Simulation summary

Compound & Space group & Case & Method & Remark & Result \\
\hline
alpha-Al$_4$SiC$_4$ & - & Cu in an interstitial position & r²SCAN, against HSE06's band edges & - & defect's donor level, below the conduction-band bottom 0.27 eV; defect's deepest level, from the nearer band edge 0.27 eV \\
rhombohedral SnLa$_3$O$_6$ & No. 148 & Sn-site vanadium & r²SCAN, against HSE06's band edges & - & defect's donor level, below the conduction-band bottom 2.36 eV; defect's acceptor level, above the valence-band top 1.38 eV; defect's deepest level, from the nearer band edge 1.38 eV \\
AgMg2GaTe4 & I-42m & Bi on Te's site & r²SCAN+rVV10, against HSE06's band edges & - & defect's donor level, below the conduction-band bottom 1.93 eV; defect's acceptor level, above the valence-band top 1.11 eV; defect's deepest level, from the nearer band edge 1.07 eV \\
monoclinic SnTi$_9$O$_{20}$ & No. 12 & Ti-site W & r²SCAN, against HSE06's band edges & - & defect's donor level, below the conduction-band bottom 0.60 eV; defect's deepest level, from the nearer band edge 0.62 eV \\
orthorhombic MgCaSrP$_2$ & No. 36 & Ag in an interstitial position & a hydrogen-like model (on r²SCAN+rVV10's band mass) & a hydrogen-like estimate & defect's donor level, below the conduction-band bottom 0.02 eV; defect's deepest level, from the nearer band edge 0.02 eV \\
monoclinic ZrMg$_2$O$_4$ & No. 12 & Co in an interstitial position & r²SCAN, against HSE06's band edges & - & defect's donor level, below the conduction-band bottom 0.79 eV; defect's acceptor level, above the valence-band top 5.19 eV; defect's deepest level, from the nearer band edge 2.60 eV \\
Bi3(Se2O5)(SeO3)3F & P21 & Be on Se's site & r²SCAN, against HSE06's band edges & - & defect's donor level, below the conduction-band bottom 3.26 eV; defect's acceptor level, above the valence-band top 1.63 eV; defect's deepest level, from the nearer band edge 1.63 eV \\
Sr4HfO6 & R-3c & interstitial Ni & r²SCAN, against HSE06's band edges & - & defect's donor level, below the conduction-band bottom 2.32 eV; defect's deepest level, from the nearer band edge 2.32 eV \\
orthorhombic InLa$_3$O$_6$ & No. 36 & Cu in an interstitial position & r²SCAN, against HSE06's band edges & - & defect's donor level, below the conduction-band bottom 0.89 eV; defect's acceptor level, above the valence-band top 3.39 eV; defect's deepest level, from the nearer band edge 1.73 eV \\
ν-DyBO3 & P-1 & interstitial Ca & r²SCAN, against HSE06's band edges & 4f levels left out & defect's donor level, below the conduction-band bottom 1.57 eV; defect's deepest level, from the nearer band edge 1.57 eV \\
SiSeS & P21/c & Mn on Si's site & r²SCAN+rVV10, against HSE06's band edges & - & defect's donor level, below the conduction-band bottom 3.27 eV; defect's acceptor level, above the valence-band top 1.50 eV; defect's deepest level, from the nearer band edge 1.50 eV \\
LiO4PRb2 & Cmc21 & H interstitial & r²SCAN, against HSE06's band edges & - & defect's donor level, below the conduction-band bottom 2.34 eV; defect's deepest level, from the nearer band edge 2.34 eV; defect's acceptor level, above the valence-band top 4.01 eV; formation energy of interstitial H⁺ at the valence-band top, from H2 gas -1.13 eV \\
trigonal CdMg$_4$Te$_5$ & No. 156 & Te-site Ge & r²SCAN+rVV10, against HSE06's band edges & - & defect's donor level, below the conduction-band bottom 1.87 eV; defect's acceptor level, above the valence-band top 1.09 eV; defect's deepest level, from the nearer band edge 1.09 eV \\
tetragonal BeHg$_4$Se$_5$ & No. 82 & Al in an interstitial position & a hydrogen-like model (on r²SCAN+rVV10's band mass) & a hydrogen-like estimate & defect's donor level, below the conduction-band bottom 0.00 eV; defect's deepest level, from the nearer band edge 0.02 eV \\
rhombohedral ScLa$_3$O$_6$ & No. 148 & C in an interstitial position & r²SCAN, against HSE06's band edges & - & defect's donor level, below the conduction-band bottom 2.46 eV; defect's acceptor level, above the valence-band top 3.77 eV; defect's deepest level, from the nearer band edge 2.54 eV \\
tetragonal AlGa$_3$P$_4$ & No. 121 & Zn in an interstitial position & r²SCAN, against HSE06's band edges & - & defect's donor level, below the conduction-band bottom 0.59 eV; defect's deepest level, from the nearer band edge 1.04 eV \\
triclinic Te$_3$SeO$_8$ & No. 2 & Te-site Mn & r²SCAN+rVV10, against HSE06's band edges & - & defect's donor level, below the conduction-band bottom 2.98 eV; defect's acceptor level, above the valence-band top 1.48 eV; defect's deepest level, from the nearer band edge 1.60 eV \\
tetragonal AlIn$_2$P$_3$ & No. 119 & In-site Cr & r²SCAN, against HSE06's band edges & - & defect's donor level, below the conduction-band bottom 1.58 eV; defect's acceptor level, above the valence-band top 1.24 eV; defect's deepest level, from the nearer band edge 0.85 eV \\
Y3Si6N11 & P4bm & interstitial Fe & r²SCAN, against HSE06's band edges & - & defect's donor level, below the conduction-band bottom 0.75 eV; defect's acceptor level, above the valence-band top 3.79 eV; defect's deepest level, from the nearer band edge 1.91 eV \\
rhombohedral GaIn$_3$O$_6$ & No. 148 & F in an interstitial position & r²SCAN, against HSE06's band edges & - & defect's donor level, below the conduction-band bottom 1.05 eV; defect's acceptor level, above the valence-band top 1.95 eV; defect's deepest level, from the nearer band edge 1.05 eV \\
HfTaN3 & Pnma & Nb on Hf's site & a hydrogen-like model (on r²SCAN's band mass) & a hydrogen-like estimate & defect's donor level, below the conduction-band bottom 0.03 eV; defect's deepest level, from the nearer band edge 0.03 eV \\
rock salt baria & No. 225 & Ag in an interstitial position & a hydrogen-like model (on r²SCAN's band mass) & a hydrogen-like estimate & defect's donor level, below the conduction-band bottom 0.00 eV; defect's deepest level, from the nearer band edge 0.00 eV \\
orthorhombic MgB$_7$ (magnesium heptaboride) & No. 74 & B-site Ni & r²SCAN, against HSE06's band edges & - & defect's donor level, below the conduction-band bottom 0.88 eV; defect's acceptor level, above the valence-band top 1.63 eV; defect's deepest level, from the nearer band edge 0.88 eV \\
β-strontium monoaluminate & No. 173 & F in an interstitial position & r²SCAN, against HSE06's band edges & - & defect's donor level, below the conduction-band bottom 4.88 eV; defect's deepest level, from the nearer band edge 1.34 eV; defect's acceptor level, above the valence-band top 1.34 eV \\
monoclinic Ti$_7$Zr$_5$O$_{24}$ & No. 7 & O-site F & r²SCAN, against HSE06's band edges & - & defect's donor level, below the conduction-band bottom 0.56 eV; defect's deepest level, from the nearer band edge 0.56 eV \\
BiIn3S4 & Cc & interstitial Mg & a hydrogen-like model (on r²SCAN+rVV10's band mass) & a hydrogen-like estimate & defect's donor level, below the conduction-band bottom 0.01 eV; defect's deepest level, from the nearer band edge 0.04 eV \\
wurtzite indium monoantimonide & - & Al in an interstitial position & a hydrogen-like model (on r²SCAN+rVV10's band mass) & a hydrogen-like estimate & defect's donor level, below the conduction-band bottom 0.00 eV; defect's deepest level, from the nearer band edge 0.00 eV \\
BaTi5O11 & P21/c & Sc on Ti's site & r²SCAN, against HSE06's band edges & - & defect's donor level, below the conduction-band bottom 3.12 eV; defect's acceptor level, above the valence-band top 1.17 eV; defect's deepest level, from the nearer band edge 1.17 eV \\
AgHg2AlSe4 & I-42m & interstitial S & r²SCAN+rVV10, against HSE06's band edges & - & defect's donor level, below the conduction-band bottom 0.60 eV; defect's deepest level, from the nearer band edge 0.38 eV \\
chalcopyrite ZnGeSb$_2$ & - & K in an interstitial position & a hydrogen-like model (on r²SCAN's band mass) & a hydrogen-like estimate & defect's donor level, below the conduction-band bottom 0.00 eV; defect's deepest level, from the nearer band edge 0.00 eV \\
Si2ON2 & Cmc21 & interstitial Cd & r²SCAN, against HSE06's band edges & - & defect's donor level, below the conduction-band bottom 2.83 eV; defect's acceptor level, above the valence-band top 5.89 eV; defect's deepest level, from the nearer band edge 3.15 eV \\
MgZn7O8 & P3m1 & Tl on Mg's site & r²SCAN, against HSE06's band edges & - & defect's donor level, below the conduction-band bottom 0.78 eV; defect's deepest level, from the nearer band edge 0.78 eV \\